DFT results

[PBE0@PBE] In3Al2GaP3As3 [Cm, monoclinic], (010) facet, 12.3 Å film: calculated band gap = 2.4 eV
[PET-MAD-S 1.6 (machine-learned potential)] C15 ZrMo2 [Fd-3m], neutral Mo-on-Zr antisite, 24-atom cell, Zr-rich: formation energy = 1.5 eV
[optB88-vdW] GaBNP [P-6m2, hexagonal], carbon-on-nitrogen substitution, 1 in 9: calculated widest gap near the Fermi level = 0.246 eV, calculated gap between filled and empty levels = 0.246 eV
[PBEsol] Ni3Fe, (111) slab, about 8 Å thick, with Pt for the outermost Ni: density of states within about 0.2 eV of the Fermi level = 0.737 states/eV per atom, spin polarisation near the Fermi level = -56.54 %, largest spin moment on one atom = 2.929 μB
[PBE] HfZr2CN2 [I4mm, tetragonal], (110) facet, 6.9 Å film: mean distance to the nearest neighbour = 2.232 Å, distance between the film's outermost nuclei = 4.806 Å, shortest distance between two atoms = 2.149 Å
[PBEsol] Ga4AlP2As3 [I-4m2, tetragonal], (100) facet, 5.9 Å film: ionization potential = 5.2 eV
[PBE] As2Sb2Br3Cl3I6, sheet (remark: doubtful): electron affinity = 4.2 eV
[PBEsol] SnPb2Si3Ge6 [P31m, trigonal], neutral antisite lead on the silicon sublattice (next to 3 Ge and 1 Pb), 36-atom cell, from the pure elements: formation energy = 0.2 eV
[PBE+D3(BJ)] In3GaTeSe3 [P3m1, trigonal], aluminum-on-gallium substitution, 1 in 4: lattice constant a = 4.033 Å, lattice constant c = 16.57 Å, mean distance from the doped site to its 4 nearest neighbours = 2.541 Å, change in volume per atom = -0.055 %
[PBEsol] Ba3SnTi2O9 [Cmm2, orthorhombic], neutral barium vacancy (site 2 of 2), 30-atom cell, from the pure elements (remark: doubtful): formation energy = 9.1 eV
[PET-OMat-S (machine-learned potential)] W2Re [Fmmm, orthorhombic]: volume = 16 Å³ per atom
[r2SCAN] ScAu3 [P63/mmc], (0001) surface, 12.0 Å film (remark: doubtful: it includes the strain energy of another functional's geometry): surface energy = 1.2 J/m²
[optB88-vdW] MoGeSi [I4mm, tetragonal], (110) facet, 11.5 Å film: density of states within about 0.2 eV of the Fermi level = 0.522 states/eV per atom
[LDA] MgCd5Te6 [P3m1, trigonal], zinc-on-cadmium substitution (site 4 of 5), 1 in 15 (remark: doubtful: it includes the strain energy of another functional's geometry): substitution energy = 0.0 eV
[PBEsol] Ti2WMoSi4 [Pmm2, orthorhombic], neutral antisite tungsten on the titanium sublattice (next to 4 Mo, 6 Si and 2 Ti), 32-atom cell, from the pure elements: formation energy = 1.2 eV
[LDA] HfO2 [P21212, orthorhombic], (010) facet, 5.1 Å film: electron affinity = 2.2 eV [lab value: HfO2 (phase not stated): electron affinity = 2.5 eV]